Computed values

Q: What does PBE0-D3(BJ) give for the gas-phase reaction B(SiH3)Cl2 → BCl2 + SiH3 (remark: not checked against measurements)?
A: The bond dissociation energy at 298 K (as an enthalpy) is 345.6 kJ mol⁻¹ and the reaction entropy at 298 K and 1 bar is 145 J/(mol K).

Q: What does ωB97M-V//PBE0-D3(BJ) give for the gas-phase reaction Mg(acac)2(OH2) → Mg(acac)2 + H2O (acac: acetylacetonato) (remark: not checked against measurements)?
A: The bond dissociation energy at 298 K (as an enthalpy) is 41.2 kJ mol⁻¹, the ΔG_rxn at 298 K and 1 bar is 6 kJ mol⁻¹, the ΔG_rxn at 500 K and 1 bar is -18 kJ mol⁻¹ and the ΔG_rxn at 700 K and 1 bar is -42 kJ mol⁻¹.